{"compound": "NbTi3C4", "space_group": "Pmmm", "system": "B_C center (site 2 of 3), 25% B substitution", "method": "r²SCAN", "density of states within about 0.4 eV of the Fermi energy [states/eV per atom]": 0.163}
{"compound": "rock-salt HfN", "space_group": "Fm-3m", "system": "neutral N interstitial, 32-atom cell", "method": "WC", "remark": "doubtful: the differences between the cells may be largely numerical noise or rounding", "density of states within about 0.4 eV of the Fermi energy [states/eV per atom]": 0.285}